Computed values

cubic diamond (C), Be_C–As_C center, ground-state structure at each charge state q by DD-r2SCAN => lowest principal value of the elastic dipole (positive if it expands the crystal) (charge +1, Fermi level at the valence band top) 5.9 eV, middle principal value of the elastic dipole (positive if it expands the crystal) (charge +1, Fermi level at the valence band top) 44.9 eV, highest principal value of the elastic dipole (positive if it expands the crystal) (charge +1, Fermi level at the valence band top) 44.9 eV